Simulation summary

| Formula | Symmetry | System | Method | Result |
|---|---|---|---|---|
| Si (silicon) | - | Co interstitial defect, net charge +1, total spin 1, approximate point group Td | PBEsol on HSE06 geometries | net spin on all the Co atoms 1.30 electrons; net spin on all the Si atoms 0.70 electrons |
| GaN (gallium nitride) | - | Co substitutional on Ga, q = -1, S = 3/2, approximately C_3v symmetry | DD-PBE0 on HSE06 geometries | net spin on all the Co atoms 2.62 electrons; net spin on all the Ga atoms 0.06 electrons; net spin on all the N atoms 0.32 electrons |
| monoclinic hafnium oxide | P2₁/c | Co substitutional on Hf, -1 charge state, S = 2, near-C1 symmetry | HSE | net spin on all the Co atoms 3.20 electrons; net spin on all the Hf atoms 0.02 electrons; net spin on all the O atoms 0.78 electrons |
| beta-gallium oxide | - | Co substitutional on Ga, S = 3/2 center of charge -1 and roughly Cs symmetry, on the Ga site coordinated by 6 O at 2.00 Å on average | DD-PBE0 on HSE06 geometries | net spin on all the Co atoms 2.75 electrons; net spin on all the Ga atoms 0.01 electrons; net spin on all the O atoms 0.24 electrons |